HSE03 predicts that the (110) La2AsTe surface in P4/mmm, No. 123 (9.4-Å-thick slab) (remark: doubtful: it includes the strain energy of another functional's geometry) has a γ_surf of 0.5 J m⁻².

DFT-HSE06 predicts that the (11-20) surface of CoNi2Zn in R-3m (3.8 Å film) (remark: doubtful: it includes the strain energy of another functional's geometry) has a γ_surf of 1.3 J m⁻².

DFT-HSE06 gives the (11-20) Sc5C surface in R-3m, No. 166 (9.8-Å-thick slab) (remark: doubtful: it includes the strain energy of another functional's geometry) a γ_surf of 1.5 J m⁻².

PET-OMAD-S (machine-learned potential) gives the (100) Hf4Ru3Ir surface in I4/mmm, No. 139 (9.1-Å-thick slab) a γ_surf of 2.1 J m⁻².

PBEsol+U+SOC gives the (100) melilite-type Be2Pr2GeO7 surface (3.8-Å-thick slab) (remark: not the ground state; doubtful: it includes the strain energy of another functional's geometry) a γ_surf of 1.2 J m⁻².

MS1 gives the (110) Y2HfN3 surface in I4/mmm, No. 139 (9.5-Å-thick slab) (remark: doubtful: it includes the strain energy of another functional's geometry) a γ_surf of 1.0 J m⁻².

DFT-HSE06 gives the (110) surface of AgSnSb in F-43m (11.9 Å film) (remark: doubtful: it includes the strain energy of another functional's geometry) a γ_surf of 0.4 J m⁻².

HSEsol gives the (010) SnSe3 surface in P2_1/m, No. 11 (8.2-Å-thick slab) (remark: doubtful: it includes the strain energy of another functional's geometry) a γ_surf of 0.2 J m⁻².

DFT-r2SCAN predicts that the (11-20) IrB3 surface in P6_3/mmc, No. 194 (4.4-Å-thick slab) has a γ_surf of 2.1 J m⁻².

DFT-HSE06 predicts that the (001) TaNb4Se2S2 surface in C2/m, No. 12 (6.9-Å-thick slab) (remark: doubtful: it includes the strain energy of another functional's geometry) has a γ_surf of 0.8 J m⁻².

PET-OMat-S (machine-learned potential) predicts that the (100) Zr2AuC surface in Cmcm, No. 63 (6.5-Å-thick slab) has a γ_surf of 1.9 J m⁻².

DFT-r2SCAN predicts that the (100) layered antiperovskite Na4OI2 surface (6.9-Å-thick slab) has a γ_surf of 0.3 J m⁻².

PET-MAD-S 1.6 (machine-learned potential) predicts that the (0001) Pt7Au2 surface in P-31m, No. 162 (20.6-Å-thick slab) has a γ_surf of 1.5 J m⁻².

OFR2 predicts that the (110) CoGa2Al6 surface in Immm, No. 71 (13.5-Å-thick slab) (remark: doubtful: it includes the strain energy of another functional's geometry) has a γ_surf of 1.0 J m⁻².

mBEEF predicts that the (11-20) CdGeTeO6 surface in P312, No. 149 (5.1-Å-thick slab) (remark: doubtful: it includes the strain energy of another functional's geometry) has a γ_surf of 1.2 J m⁻².

SevenNet-0 (machine-learned potential) predicts that the (101) Mg5Pd surface in P4/mmm, No. 123 (12.4-Å-thick slab) has a γ_surf of 0.7 J m⁻².

DFT-HSE06 gives the (110) NaBaHgBi surface in F-43m, No. 216 (11.3-Å-thick slab) a γ_surf of 0.3 J m⁻².

PET-OMat-S (machine-learned potential) gives the (100) surface of Ag4Zn5 in I4/mmm (16.5 Å film) a γ_surf of 0.8 J m⁻².

DFT-HSE06 predicts that the (010) surface of La2PdIn2 in C2/m (4.0 Å film) (remark: doubtful: it includes the strain energy of another functional's geometry) has a γ_surf of 0.9 J m⁻².

DFT-HSE06 predicts that the (001) SrPd5Bi2 surface in Immm, No. 71 (11.5-Å-thick slab) (remark: doubtful: it includes the strain energy of another functional's geometry) has a γ_surf of 0.9 J m⁻².

DFT-PBEsol gives the (110) surface of YbGa in Pm-3m (10.0 Å film) (remark: doubtful: two programs disagree under PBEsol) a γ_surf of 0.9 J m⁻².

HSE03 predicts that the (110) surface of Sc2RuSn in P4/mmm (9.1 Å film) (remark: doubtful: it includes the strain energy of another functional's geometry) has a γ_surf of 1.5 J m⁻².

MEAM (force field) predicts that the (100) surface of NiCu5 in C2/m (15.0 Å film) has a γ_surf of 1.4 J m⁻².

BEEF-vdW predicts that the (001) PuTe2 surface in P4/nmm, No. 129 (8.7-Å-thick slab) (remark: doubtful: it includes the strain energy of another functional's geometry) has a γ_surf of 0.3 J m⁻².

DFT-PBEsol gives the (110) HfZrAuAg surface in P4mm, No. 99 (7.3-Å-thick slab) a γ_surf of 1.7 J m⁻².

DFT (LDA) predicts that the (100) orthorhombic MgSnN2 surface (11.8-Å-thick slab) (remark: doubtful: it includes the strain energy of another functional's geometry) has a γ_surf of 1.9 J m⁻².

DFT-PBEsol predicts that the (11-20) surface of La3GeS2 in P-3m1 (6.4 Å film) has a γ_surf of 1.2 J m⁻².

DFT-PBEsol gives the (11-20) In3Ga2P4Sb surface in R3m, No. 160 (6.2-Å-thick slab) a γ_surf of 0.6 J m⁻².

r2SCAN+rVV10 predicts that the (100) TaRh surface in Pmma, No. 51 (20.4-Å-thick slab) (remark: doubtful: it includes the strain energy of another functional's geometry) has a γ_surf of 2.7 J m⁻².

DFT-HSE06 gives the (10-10) Ta2CoAl3 surface in P6_3/mmc, No. 194 (8.8-Å-thick slab) (remark: doubtful: it includes the strain energy of another functional's geometry) a γ_surf of 2.2 J m⁻².

PET-OMat-S (machine-learned potential) predicts that the (110) surface of Y3ScIr4 in P4/mmm (4.6 Å film) has a γ_surf of 1.3 J m⁻².

DFT-r2SCAN predicts that the (110) MgCN2 surface in I-42d, No. 122 (15.8-Å-thick slab) (remark: doubtful: the cells may differ in a second way, such as a distortion that only some of them made, so their differences needn't come from the stated change) has a γ_surf of 0.3 J m⁻².